First-principles data

Within HSE06 on r2SCAN+rVV10 geometries, HfO2 (polar orthorhombic, No. 29) doped with In and Nb on 6.25% and 6.25% of the cation sites respectively (stress-free, one SQS (Hf28In2Nb2O64), homogeneous switching, polar layers become spacers and spacers become polar) is found to have a calculated band gap (at the transition state) of 5.08 eV.

Within optB86b-vdW, an antiparallel bilayer of PtS2 in AbC AcB stacking (at -2% biaxial strain, sites lettered from the bottom, anions in capitals) (remark: not checked against measurements) is found to have a calculated band gap of 1.15 eV.

Within DFT-LDA, sphalerite-structure Al0.83Sc0.17N:Lu (12.5 at.% of cations) (σ = 0, single SQS configuration, Al34Sc8Lu6N48) (remark: the same calculation in HSE06 missed its lab check) is found to have a calculated band gap (counting any defect levels) of 2.80 eV.

Within HSE06 on r2SCAN+rVV10 geometries, bilayer WSe2 (bottom)/MoSSe (top, Se-Mo-S going up) with stacking sequence AbA BaB (stacking listed bottom to top, anions in uppercase, layers strained to a common in-plane lattice constant) (remark: not checked against measurements) is found to have a calculated band gap of 1.65 eV.

Within DFT-LDA, NaCl-type AlN with 25% Mg and 25% Hf substitution on the cation sublattice (σ = 0, single SQS configuration, Al24Mg12Hf12N48) (remark: the same calculation in HSE06 missed its lab check) is found to have a calculated band gap (counting any defect levels) of 1.39 eV.

Within HSE06 on r2SCAN+rVV10 geometries, Te-doped anatase TiO2 (1 Te replacing Ti per 16 f.u.) (fully relaxed, space group C2) (remark: not checked against measurements; functionals give different space groups) is found to have a calculated band gap of 1.68 eV.

wurtzite-type ZnO with magnesium substituted on 16.7% of the cation sites (film orientation (0001), -1% biaxial strain, single quasi-random Zn40Mg8O48 supercell, lowest unconstrained path located for switching 48 formula units) was studied in HSE06 on r2SCAN+rVV10 geometries, where its calculated band gap (at the transition state) equals 2.94 eV.

Within GGA-PBEsol, (Al, Ge)-codoped ZrO2 in the antipolar Pbca structure (6.25% and 3.12% cation substitution, respectively, with compensating vacancies at 1.56% of O sites) (σ = 0, single SQS configuration, Zr29Al2GeO63) (remark: not checked against measurements) is found to have a calculated band gap (counting any defect levels) of 3.44 eV.

perovskite CaTiO3 with 4 Sn for Ti in 8 formula units (one quasi-random cell, stress-free, space group P1) was studied in HSE06 on r2SCAN+rVV10 geometries (remark: not checked against measurements), where its calculated band gap equals 4.74 eV.

vacancy-compensated La-doped Pca2₁ Hf0.5Zr0.5O2, La on 6.25% of cation sites and vacancies on 1.56% of O sites (+2% biaxial strain relative to the polar phase's (111) plane, lowest-energy orientation for this phase, one Hf15Zr15La2O63 SQS cell) was studied in DFT-LDA (remark: not checked against measurements), where its calculated band gap (counting any defect levels) equals 3.48 eV.

Within HSE06 on r2SCAN+rVV10 geometries, La-doped wurtzite AlN with La on 8.33% of cation sites, confined to alternate (0001) planes (mechanically free, Al44La4N48 cell, homogeneous polarity inversion along the layered hexagonal pathway) is found to have a calculated band gap (at the transition state) of 3.07 eV.

Within r²SCAN, polar orthorhombic (space group No. 29) ZrO2 co-substituted with Al (6.25% of cation sites) and Ga (6.25% of cation sites) plus compensating O-site vacancies (3.12% of O sites) (σ = 0, single SQS configuration, Zr28Al2Ga2O62) (remark: not checked against measurements; the polar phase is strongly distorted) is found to have a calculated band gap (counting any defect levels) of 4.34 eV.

antipolar orthorhombic (Pbca) ZrO2 with Er on 12.5% of the cation sites and compensating vacancies on 3.12% of the O sites (stress-free, one quasi-random Zr28Er4O62 cell) was studied in HSE06 on r2SCAN+rVV10 geometries (remark: not checked against measurements; 4f levels left out), where its calculated band gap (counting any defect levels) equals 5.30 eV.

polar orthorhombic (Pca21) HfO2 with Gd on 12.5% of the cation sites and compensating vacancies on 3.12% of the O sites ((111) film at +2% biaxial strain, one quasi-random Hf28Gd4O62 cell) was studied in r²SCAN (remark: not checked against measurements; the polar phase is strongly distorted; 4f levels left out), where its calculated band gap (counting any defect levels) equals 4.40 eV.

the Sr4Ti3O10 member of the Ruddlesden-Popper homologous series ((001) film at -1% biaxial strain, space group Cmce) was studied in DFT-LDA (remark: not checked against measurements), where its calculated band gap equals 1.96 eV.

monoclinic (P21/c) ZrO2 with Sn on 6.25% of the cation sites (stress-free, one quasi-random Zr30Sn2O64 cell) was studied in HSE06 on r2SCAN+rVV10 geometries (remark: not checked against measurements), where its calculated band gap (counting any defect levels) equals 5.05 eV.

Within GGA-PBEsol, NaCl-type AlN with 25% Mg and 25% Ti substitution on the cation sublattice (σ = 0, single SQS configuration, Al24Mg12Ti12N48) (remark: the same calculation in HSE06 missed its lab check) is found to have a calculated band gap (counting any defect levels) of 0.76 eV.

ZB AlN containing 16.7% calcium and 16.7% hafnium (cation basis) (σ = 0, single SQS configuration, Al32Ca8Hf8N48) was studied in r²SCAN (remark: the same calculation in HSE06 missed its lab check), where its calculated band gap (counting any defect levels) equals 2.21 eV.

Within GGA-PBEsol, HfO2 (polar orthorhombic, No. 29) doped with Si and Sn on 3.12% and 3.12% of the cation sites respectively (σ = 0, single SQS configuration, Hf30SiSnO64) (remark: not checked against measurements) is found to have a calculated band gap (counting any defect levels) of 3.75 eV.

Zn0.67Mg0.33O (wurtzite), Ga content 12.5% of cation sites, compensating cation vacancies 6.25% of cation sites (stress-free, single Zn23Mg16Ga6O48 special quasirandom structure, lowest-barrier path found without constraints for polarization reversal in 48 formula units) was studied in HSE06 on r2SCAN+rVV10 geometries, where its calculated band gap (at the transition state) equals 3.13 eV.

wurtzite Al0.75Sc0.25N alloyed with Zn and Si at 4.17% and 4.17% of the cation sites, respectively (σ = 0, single SQS configuration, Al32Sc12Si2Zn2N48) was studied in HSE (remark: this method missed its lab check), where its calculated band gap (counting any defect levels) equals 4.27 eV.

vacancy-compensated Ca-doped Pca2₁ ZrO2, Ca on 3.12% of cation sites and vacancies on 1.56% of O sites ((001) epitaxial film, biaxial strain of +1%, alloy modelled by one Zr31CaO63 SQS, spatially uniform switching where the spacer layers turn polar and the polar layers turn into spacers) was studied in HSE06 on r2SCAN+rVV10 geometries, where its calculated band gap (at the transition state) equals 5.30 eV.

Sr/Mo co-doped tetragonal ZrO2 (P42/nmc) with 3.12% Sr and 3.12% Mo on the cation sites (σ = 0, single SQS configuration, Zr30SrMoO64) was studied in HSE (remark: not checked against measurements), where its calculated band gap (counting any defect levels) equals 3.99 eV.

tetragonal (P42/nmc) ZrO2 with La on 3.12% of the cation sites and Nb on 3.12% of the cation sites (stress-free, one quasi-random Zr30LaNbO64 cell) was studied in HSE (remark: not checked against measurements), where its calculated band gap (counting any defect levels) equals 5.08 eV.